Calculated properties

| formula | system | theory | substitution energy [eV] |
|---|---|---|---|
| Heusler VNi$_2$Al | Sn atom occupying an Al lattice site, 1 in 8 | r²SCAN+SOC | 1.12 |